crystal & space group & case & theory & remark & result \\
\hline
Ti₅Zn₂Al & I4/mmm & vanadium-on-titanium substitution (next to 4 Al and 8 Ti), substitution level 1/20 & PBEsol & doubtful: it relaxed to a cell whose proportions differ from the given one's by over 8% & substitution energy E_sub 0.3 eV \\
YNbAsO & P4/nmm & (100) surface, 5.9 Å film & r2SCAN & - & density of states within about 0.2 eV of the Fermi energy 0.697 states/eV per atom \\
KNaBeGeCl₆ & R3 & - & optB86b-vdW & doubtful: it includes the strain energy of another functional's geometry & E_form -1.6 eV/atom \\
PtV₂S₆ & C2/m & sheet, 1-layer slab & HSE06+D3(BJ) & - & density of states within about 0.2 eV of the Fermi energy 0.125 states/eV per atom \\